Simulation summary

Within DFT-PBEsol, ZnGa7 [Fm-3m] is found to have a calculated band gap of 0.00 eV.